DFT results

## Al4Ni3Cu [#229]
r²SCAN results
remark: doubtful: it includes the strain energy of another functional's geometry
ΔEf: -0.58 eV per atom

## GeSnSiN4 [#24]
SevenNet-l3i5 (machine-learned potential) results
ΔEf: -0.24 eV per atom

## InPt2As [#31]
GGA-PBEsol results
ΔEf: -0.39 eV per atom

## ZrTiO4 [C2/m]
GGA-PBE results
ΔEf: -3.22 eV per atom
experiment: ZrTiO4 (Pbcn): formation enthalpy -3.4964 eV/atom (298 K)

## ZnMgSi2P3N [#1]
GGA-PBE results
ΔEf: -0.45 eV per atom

## beta-tin(IV) nitride
GGA-PBEsol results
ΔEf: 0.20 eV per atom

## ReMoS4 [#6], two-dimensional structure, number of layers: 1
PBE+D3(BJ) results
ΔEf: -0.62 eV per atom

## Co3NiGe2 [Pm]
GGA-PBEsol results
ΔEf: -0.25 eV per atom

## PtNa2H4 [#139]
r²SCAN results
ΔEf: -0.45 eV per atom

## Mg3P2 [Pn-3m]
GGA-PBEsol results
ΔEf: -0.47 eV per atom
experiment: Mg3P2 (Ia-3): formation enthalpy -464.6 kJ/mol (298 K, relative to white phosphorus)

## AuAg2Ca3PSb2 [#6]
GGA-PBEsol results
ΔEf: -0.77 eV per atom

## NbNa2SbO6 [#146]
MACE-MPA-0 (machine-learned potential) results
ΔEf: -2.15 eV per atom

## lithium carbonate [#12]
GGA-PBEsol results
ΔEf: -1.88 eV per atom
experiment: Li2CO3 (C2/c): formation enthalpy -289.7 kcal/mol (298 K)

## SnGe [F-43m]
GGA-PBEsol results
ΔEf: 0.03 eV per atom

## SnPb3TeS3 [#123]
MACE-MPA-0 (machine-learned potential) results
ΔEf: -0.45 eV per atom

## MoWP2As2 [#8]
PET-MAD-S 1.6 (machine-learned potential) results
ΔEf: -0.29 eV per atom